Simulation summary

Within r²SCAN, Mn1 Ni1 V6 [Pm3̄] is found to have a Curie temperature of 152 K and a Curie Weiss temperature of -362 K.
Within r²SCAN, Li2 O13 V6 [C2/m] is found to have a Curie temperature of 147 K, a spin wave stiffness of 137 meV Å² and an exchange stiffness of 1.4 pJ/m.
Within r²SCAN, Cr3 Mo5 [Cmmm] is found to have a Curie temperature of 557 K, a mean field temperature of 605 K, a Curie Weiss temperature of 605 K and a magnon bandwidth of 432 meV.
Within r²SCAN, Al1 Cr5 Se8 [F4̄3m] is found to have a Curie temperature of 505 K, a mean field temperature of 706 K, a Curie Weiss temperature of 682 K, a magnon bandwidth of 192 meV, a spin wave stiffness of 244 meV Å² and an exchange stiffness of 5.6 pJ/m.